DFT results

TeS₃ (space group R-3c) / LDA / density of states within about 0.2 eV of the Fermi energy: 0.602 states/eV per atom
MoSi2-type Ti₂Pd, -1.5% isotropic strain within the (001) plane / LDA (VWN) / density of states within about 0.2 eV of the Fermi energy: 0.680 states/eV per atom / mean carrier speed at the Fermi energy: 3.888 10⁵ m/s